Simulation summary

crystal, space group, case, theory, calculated band gap [eV]
MgCd2Se3, P-3m1, "(10-10) surface, 13.7 Å film", HSEsol, 1.3
HfZr4Ag, P4/mmm, -, DFT-LDA, 0.0
tetragonal ordered Sr2.5Ca0.5Zn2 (110) surface, "P4/mmm, no. 123", 10.9 Å thick, HSE, 0.0
Zr3ZnN, Cmcm, "(110) surface, 9.5 Å film", r²SCAN, 0.0
orthorhombic BeZnTe2, "Pmc21, no. 26", -, r²SCAN+rVV10, 2.0
monoclinic CaBiS2Br (110) surface, "C2/m, no. 12", 7.7 Å thick, HSE, 3.0
MoWRu4Ni4, Amm2, -, optB88-vdW, 0.0
orthorhombic SrLa5Ag6, "Cmmm, no. 65", -, HSE12s, 0.0
Be3ZnCd2Se3Te3, P31m, -, TASK, 2.6
monoclinic InAl2P2As (010) surface, "Cm, no. 8", 6.0 Å thick, HSEsol, 1.1
rhombohedral Cs3Rb2CuSb2, "R-3m, no. 166", -, HSE, 1.5
SrPbSi, Pnma, -, HSE, 0.0
trigonal LaPtI, "P-3m1, no. 164", "two-dimensional (2D) nanosheet, layer count 1", HISS, 1.5
Mg6SSe5, C2/m, "(010) surface, 5.7 Å film", optB86b-vdW, 0.2
tetragonal MgMnSi (100) surface, "P4/nmm, no. 129", 3.8 Å thick, PBEsol+SOC, 0.0
orthorhombic Co6Ga5Ge, "Cmmm, no. 65", -, HSE, 0.0
V2Se3SN6Cl4, P1, -, r²SCAN, 0.8
Hf3Ti2TaN6, C2/m, -, HSE, 0.0
tetragonal Fe3Al4 (100) surface, "I4/mmm, no. 139", 5.9 Å thick, HSE, 0.0
tetragonal LaFeSn3 (100) surface, "I4mm, no. 107", 9.3 Å thick, PBEsol+DMFT, 0.0
monoclinic Ge2SnCl8, "C2/m, no. 12", -, vdW-DF3-opt1, 1.8
tetragonal CdSnZn2Te4 (100) surface, "I-4, no. 82", 9.8 Å thick, HISS+SOC, 1.4
tetragonal CrCu8 (001) surface, "I4/mmm, no. 139", 3.6 Å thick, HSE, 0.0
orthorhombic Mg4La2PtAg (110) surface, "Amm2, no. 38", 3.9 Å thick, GGA-PBEsol, 0.0